Relaxed structures from a DFT study of an extra C atom in amorphous Ta4N

They can include metastable forms, forms that only their symmetry keeps from distorting, and reference structures, such as a clean host or a free molecule. Many lattices were held, and may come from another functional. Learned potentials proposed many of the starting structures, and made any amorphous part.

A cell of the glass after its guest was taken out (20 N and 80 Ta atoms), relaxed in r2SCAN:
100
Lattice="11.2213 0.068 -0.0303 0.0687 11.5774 -0.05 -0.0259 -0.0504 12.1543" pbc="T T T"
Ta 1.264 5.62 0.01
Ta 4.766 2.239 0.132
Ta 4.309 9.653 0.162
N 8.662 0.81 0.27
N 9.581 3.347 0.548
Ta 3.969 5.021 0.578
Ta 6.053 7.009 0.578
Ta 8.447 8.696 0.633
N 6.345 9.201 0.577
N 0.431 11.395 0.653
Ta 8.973 5.466 0.948
Ta 6.913 11.492 0.947
N 2.898 1.631 1.024
Ta 3.118 7.513 1.13
N 6.608 2.161 1.192
Ta 11.166 7.802 1.446
Ta 1.71 9.958 1.609
Ta 6.283 4.212 1.824
Ta 11.14 3.848 1.915
Ta 8.666 2.087 1.972
Ta 1.078 1.305 2.144
Ta 3.772 0.077 2.228
N 9.352 7.24 2.185
N 8.154 10.161 2.259
Ta 10.298 10.834 2.297
Ta 3.19 3.287 2.437
N 1.76 8.088 2.599
Ta 6.062 9.237 2.722
Ta 7.564 6.496 2.926
Ta 5.766 1.797 3.114
Ta 4.755 6.382 3.126
Ta 1.864 5.991 3.166
Ta 8.79 8.739 3.749
Ta 10.256 5.884 3.825
Ta 7.825 0.053 3.896
N 6.375 5.086 3.874
Ta 3.347 8.774 3.883
Ta 10.356 1.722 4.197
Ta 0.437 8.469 4.157
Ta 8.081 3.699 4.339
Ta 1.622 11.114 4.337
N 10.239 3.867 4.365
Ta 1.241 3.777 4.631
Ta 3.169 1.716 4.654
Ta 4.874 4.024 4.841
Ta 5.051 11.083 4.87
N 4.734 7.494 4.972
Ta 10.183 10.633 5.306
Ta 6.714 6.736 5.467
N 3.317 10.015 5.568
Ta 3.356 6.068 5.721
N 6.73 0.257 5.87
Ta 7.447 9.728 6.022
Ta 0.718 6.395 6.335
Ta 9.497 7.871 6.397
Ta 8.499 1.304 6.471
Ta 5.529 1.968 6.451
Ta 0.418 1.101 6.647
Ta 4.703 8.706 6.644
Ta 1.556 9.321 6.622
Ta 10.451 3.735 6.686
N 8.086 6.329 6.947
Ta 3.226 0.041 7.024
Ta 2.667 3.318 7.049
Ta 7.564 4.19 7.051
Ta 4.998 4.643 7.783
Ta 6.259 11.224 7.972
N 2.029 1.379 8.058
Ta 9.712 10.712 8.069
Ta 2.96 7.109 8.156
Ta 6.571 7.028 8.303
Ta 9.515 5.856 8.419
N 8.064 0.611 8.5
Ta 0.151 8.284 8.719
N 10.577 4.048 8.855
N 4.933 8.272 8.871
Ta 9.494 2.14 9.038
Ta 6.649 2.221 9.095
Ta 3.819 1.701 9.229
Ta 1.005 5.488 9.195
Ta 1.052 11.385 9.165
Ta 0.955 2.649 9.293
Ta 3.615 9.868 9.283
Ta 8.659 8.66 9.47
Ta 3.326 4.325 9.935
N 10.239 0.161 10.029
Ta 6.295 9.115 10.525
Ta 8.249 11.416 10.481
Ta 4.266 6.945 10.567
Ta 5.238 0.047 10.749
Ta 5.886 4.549 10.68
Ta 7.846 6.273 10.69
Ta 10.291 4.217 10.956
Ta 10.42 7.128 10.96
Ta 1.796 8.442 10.987
Ta 10.76 9.972 11.369
Ta 2.258 0.139 11.642
Ta 7.774 2.636 11.609
Ta 10.585 1.427 11.737
Ta 1.835 2.974 11.905
